Calculated properties

[r²SCAN+U] MnGaTeO6 (#15), temperature: 600 K: 50% thermal conductivity accumulation frequency = 82 1/cm, 90% thermal conductivity accumulation frequency = 254 1/cm
[r²SCAN] CrN2 (chromium dinitride) (#187): strongest IR peak position = 634 1/cm, integrated intensity of the strongest infrared absorption band = 150 km/mol, ΣI_IR = 214 km/mol, highest polar longitudinal optical phonon frequency = 828 1/cm
[r²SCAN+rVV10] LiClO4·3H2O (#186): minimum H–O interatomic distance = 0.97 angstrom, minimum Cl–O interatomic distance = 1.44 angstrom, minimum Li–O interatomic distance = 2.08 angstrom
[r²SCAN and HSE06] Sr2ScRuO6 (#12): strongest IR peak position = 289 1/cm, integrated intensity of the strongest infrared absorption band = 2315 km/mol, ΣI_IR = 14975 km/mol, highest polar longitudinal optical phonon frequency = 782 1/cm
[r²SCAN] BaZnO2 (barium zincate) (#152) (remark: without LO-TO splitting): highest phonon wavenumber at q = 0 (without LO–TO splitting) = 628 1/cm
[r²SCAN] SrAl2(PO4)2F2 (#19): Sr-projected mean phonon frequency = 128 1/cm, Al-projected mean phonon frequency = 437 1/cm, P-projected mean phonon frequency = 663 1/cm, O-projected mean phonon frequency = 546 1/cm, F-projected mean phonon frequency = 365 1/cm
[r²SCAN+rVV10] BaSrMnSe3 (Pnma), at 300 K: phonon frequency below which 50% of the heat is carried for a grain size of 100 nm = 50 1/cm, phonon frequency below which 90% of the heat is carried for a grain size of 100 nm = 113 1/cm
[r²SCAN+rVV10] Tb7RhBr12 (R-3): formation energy = -1.8 eV/atom
[r²SCAN] YP5 (yttrium pentaphosphide) (#11), temperature: 300 K: lattice thermal conductivity = 9.2 W/(m·K), isotopically pure lattice thermal conductivity = 9.2 W/(m·K), phonon thermal conductivity for a grain size of 100 nm = 5.4 W/(m·K), lattice thermal diffusivity = 5.4 mm²/s, ρc_v = 1.72 MJ/(m³ K), heat-capacity-weighted anharmonic phonon linewidth as a percentage of frequency = 0.82
[r²SCAN+U+rVV10 and PBEsol+U] CsTiI3 (C2/c): static k value = 7
[r²SCAN] KIn(CO3)2 (R-3): highest phonon frequency ω_max = 1562 1/cm, highest LO phonon frequency at Γ = 1562 1/cm, average phonon frequency ⟨ω⟩ = 539 1/cm, equivalent Debye temperature for the first phonon frequency moment = 1033 K, maximum phonon gap = 333 1/cm, vibrational zero-point energy = 100.2 meV per atom
[r²SCAN and PBEsol+U] LaCu7O12 (#204): highest polar longitudinal optical phonon frequency = 609 1/cm